DFT results

At the r2SCAN level, rhombohedral ordered Sr0.25Ca0.75Pd2 (No. 160) shows an imaginary dielectric function ε2 (interband only) at 3 eV of 10 and an imaginary dielectric function ε2 (interband only) at 5 eV of 4.6.